Calculated properties

[r2SCAN+U] LN-type ZnTiO3: E_form = -2.64 eV per atom [experimental value: ZnTiO3 (R-3): formation enthalpy -309.1 kcal/mol (298 K)]
[DFT (PBEsol)] rhombohedral Ba3Pt7B2 (barium platinum boride) (R-3m, No. 166): 300 K resistivity of 8-nm-wide square nanowires calculated with spin-orbit interaction = 36.2 μΩ-cm
[Boltzmann equation in r2SCAN+rVV10] orthorhombic Y2TeS2 (Immm, No. 71): off-diagonal share of the lattice thermal conductivity at 300 K from r2SCAN Boltzmann transport = 2.30 %, max-to-min anisotropy ratio of the phonon thermal conductivity at 300 K from r²SCAN BTE calculations = 1.58, smallest eigenvalue of the κ_L tensor at 300 K (r2SCAN-BTE) = 3.62 W/mK, r2SCAN BTE mode-averaged phonon linewidth normalized by frequency at 300 K = 5.91 %, average lattice thermal conductivity at 300 K from the Boltzmann transport equation with r2SCAN = 4.92 W/mK
[r2SCAN meta-GGA] tetragonal Mn2Sb (P4/nmm, No. 129) (remark: the magnetic order is undecided): net magnetization = 0.29 μ_B/atom [experimental value: saturation moment per atom 0.624 μB]